Computed values

According to r²SCAN, the (100) surface of spinel CdIn2O4 in Fd-3m has a surface energy σ of 1.17 J/m^2. At the r2SCAN+rVV10 level, hexagonal LiAsF₆·3H₂O in #186 shows a net spin moment of 0.00 Bohr magnetons per atom. At the G0W0 from r2SCAN level, cubic HfN₄Y₃ in #221 shows a G0W0 electron lifetime at 2 eV of 5.0 fs, a mean free path for inelastic scattering of 2 eV electrons at the G0W0 level of 3.6 nm and a mean free path for inelastic scattering of 5 eV electrons at the G0W0 level of 1.2 nm. At the PBEsol level, tetragonal ScSiV in #129 shows a maximum magnetic moment on an individual atom of 0.13 Bohr magnetons, a saturation magnetisation μ_0M_s of 0.08 T, an absolute DOS spin polarization at E_F of 2 % and an energy of the lowest non-ferromagnetic order relative to the ferromagnetic state of 5 meV per magnetic atom. According to HSE06 without spin-orbit coupling, averaged at 300 K, over all directions, ullmannite-type IrSSb (carriers: holes) has a ⟨m_h*⟩ (HSE06 w/o SOC) of 0.457 m0. At the r²SCAN level, Y2IrZn in P21/m shows a lowest principal value of ρ_e-ph at 300 K from the r2SCAN functional of 33.92 μΩ cm. According to r2SCAN+rVV10, orthorhombic Au₂O₁₀Se₃ in #36 has a heat of formation of -0.53 eV/atom. According to HSE06 with spin-orbit coupling, on the junction's k-mesh, antiperovskite Ca3BiN in Pm-3m has a calculated band gap of the junction material with spin-orbit coupling of 0.63 eV.